Computed values

- Pd5Ni (space group R32): PBEsol+DMFT largest screened d-shell local moment in the paramagnetic phase 0.833 μ_B, largest instantaneous d-shell magnetic moment 1.052 μ_B
- CaIrAlGa5 (space group P4mm): DFT (LDA) calculated bandgap energy 0.0 eV
- Ag2CuAl2 (space group Imm2): EAM (force field) (remark: doubtful: it relaxed to a cell whose proportions differ from the given one's by over 8%; without LO-TO splitting) highest-frequency Γ mode without LO–TO splitting 270 cm^-1
- SnHg3Se4 (space group I-42m): WC wavenumber of the lowest-lying optical phonon at the Brillouin zone centre (negative if imaginary) 13.93 cm^-1
- PbCuF4 (space group C2/m): DFT-HSE06 largest local spin magnetic moment μ_spin 0.797 μ_B
- NiAgF2(11-20) surface (space group R-3m), 5.8 Å slab: AM05 largest local spin magnetic moment μ_spin 1.615 μ_B
- Nb3MoRu(010) surface (space group Cmcm), 16.1 Å slab: DFT-PBEsol WF 4.1 eV
- Y3RuAl3Sn2 (space group P-62m), (10-10) surface, 18.6 Å film: DFT-r2SCAN surface energy per unit area 1.2 J/m²